Formula  Symmetry  Functional  Total magnetic moment per atom [μB per atom]
CeFeGeH2  P63/mmc  DFT-r2SCAN  0.0
As2Ba2O10Pu  C2/m  DFT-r2SCAN  0.1
GeHU  Cmcm  DFT-r2SCAN  1.0
FeHf2Sc  Cmcm  DFT-r2SCAN  0.0
BiCrGaO6  P42nm  DFT-r2SCAN  0.0
BaRuPoO6  P312  DFT-r2SCAN  0.0
U2CoC2H  Immm  DFT-r2SCAN  0.4
FeO7RuY2  Imma  r²SCAN+U  0.2
Cu2Ni15Y2  R-3m  DFT-r2SCAN  0.4
CuF4Na2  P21/c  r²SCAN+U  0.1
InLa4Zn3  R-3m  DFT-r2SCAN  0.0
Al4Co5Mn  P4/mmm  DFT-r2SCAN  0.5
Fe9Ga8Sc2  R-3m  DFT-r2SCAN  0.0
Cs2HfLiSb2  Ibam  r²SCAN+rVV10  0.0
NO3ReSr2  Cmcm  DFT-r2SCAN  0.1
Li5Ni3O10Ti2  P-1  r²SCAN+U  0.2